Computed values

r2SCAN gives a Si dangling bond (backed by two Si and one O) near the interface of HfSiO4 on Si(001) (0.7 Å into the Si from interface 1, the upper (001) face of Si against HfSiO4, total charge +1, reaction: Si-H + H on an anion → bare Si + H2) (remark: one path at one site in one model; the same calculation in HSE06 missed its lab check) a transition state (TS) energy with the noninteracting neutral dangling bond, H₂ gas molecule and Si valence-band-edge hole as the reference of 0.10 eV and an energy of the final configuration relative to an isolated uncharged dangling bond, H₂ in vacuum and a hole at the valence-band maximum of silicon of -0.03 eV.